Computed values

Task: estimate the r2SCAN result for interstitial C at the Σ9 (114)[1-10] symmetric tilt grain boundary in bcc Mo (one C atom per 0.21 nm² of boundary, pulled along its normal at 0 K with the lateral lattice held, 36-site bicrystal 4.5 Å across at its narrowest with boundaries 14 Å apart, strain counted from the clean bicrystal's length).
Answer: distance between the C-Mo neighbours that the load stretches most (at 0% strain) 2.25 Å and radius of the largest cavity at a strain of 0%, from its centre to the nearest nucleus 1.9 angstrom